Calculated properties

InGaZnO4 in the amorphous phase, Zn atom (bonded to 5 O; 2.74 Å from the defect) at interstitial H (charge +1; as a hydroxyl; nearest metals Ga at 2.3 Å, Zn at 2.5 Å, Zn at 2.5 Å, In at 2.6 Å and Zn at 2.7 Å); r2SCAN meta-GGA (remark: not checked against measurements; a learned potential made the glass; without the cell's charged background, about 0.2 eV higher per unit of positive charge; with the core hole its sign may differ); initial-state Zn 1s binding energy relative to the average for zinc in the defect-free film: 0.23 eV; initial-state Zn 1s core-level shift (CLS) from the same atom's binding energy in the pristine structure: 0.26 eV
amorphous SiO2 surface with OH at an areal density of 4.1 nm⁻², surface O atom (bonded to Si, and to W of the adsorbate; 0.5 Å below the adsorbate-free surface's top heavy atom) beside reacted WF6 (split into F5W (on O) and F (on Si)), at a coverage of 0.69/nm²; r²SCAN+rVV10 (remark: one small patch, and a learned potential made the glass; the surface is metastable, as it has a lower form; other products may be lower); O–Si bond length: 1.65 Å; O–W bond length to the adsorbate: 1.85 Å